DFT results

When Ti3IrCo2 (space group #123) is calculated with DFT (PBEsol), the density of states within about 0.2 eV of the Fermi level is 1.115 states/eV per atom, the spin polarisation near the Fermi level is 3.10 %, the shear modulus (Hill average) is 60.36 GPa, the Young's modulus (Hill average) is 164.5 GPa, the elastic constant C11 is 274.7 GPa and the elastic constant C12 is 130.2 GPa.
When an As-for-Se substitution (next to 3 Ta) in HfTaS2Se2 (space group #8) (1 in every 12 substituted) is calculated with rVV10, the substitution energy is 1.04 eV.